| crystal | space group | system | theory | μ_tot per 4-atom cell (shear strain γ = 0%) [Bohr magnetons] | μ_tot per 4-atom cell (shear strain γ = 1.4%) [Bohr magnetons] | μ_tot per 4-atom cell (shear strain γ = 3.5%) [Bohr magnetons] | μ_tot per 4-atom cell (shear strain γ = 7%) [Bohr magnetons] | μ_tot per 4-atom cell (shear strain γ = 10.5%) [Bohr magnetons] | μ_tot per 4-atom cell (shear strain γ = 14%) [Bohr magnetons] |
|---|---|---|---|---|---|---|---|---|---|
| cubic trinickel aluminide | Pm-3m | L12 structure, in shear on (111) along [-1-12], other stresses relaxed | PBEsol | 0.72 | 0.72 | 0.70 | 0.64 | 0.54 | 0.42 |